{"compound": "MgBe₂Al₂N₄", "space_group": "P3̄m1", "method": "derived from a search for surface states (r2SCAN)", "surface-to-bulk band gap ratio (semilocal DFT) [%]": 94}
{"compound": "GaTeCl", "space_group": "Pnnm", "method": "r2SCAN+rVV10", "formation energy [eV/atom]": -0.88}
{"compound": "RbOsO₄", "space_group": "Pbcn", "method": "r2SCAN+rVV10", "volume [Å³ per atom]": 19.1}
{"compound": "sulvanite-type Cu₃VTe₄", "space_group": "P4̄3m", "method": "DFT-HSE06", "calculated smallest direct gap [eV]": 1.35, "calculated E_g (with SOC) [eV]": 1.05}
{"compound": "Fe₂Co₃Al", "space_group": "P3̄m1", "method": "DFT-r2SCAN", "bulk elastic modulus [GPa]": 207}
{"compound": "SrFe₇Sc₁₅InS₃₂", "space_group": "Cm", "method": "DFT-HSE06", "density [g cm⁻³]": 3.17, "decomposition energy (negative if stable) [meV per atom]": 25}
{"compound": "ordered Co₃Ge₀.₅Si₀.₅(101̄0)", "space_group": "P6̄m2", "method": "RPBE", "ΔE_O (RPBE) [eV]": 0.04}
{"compound": "perovskite CaMoO₃(121)", "method": "DFT-r2SCAN", "work function φ [eV]": 3.36}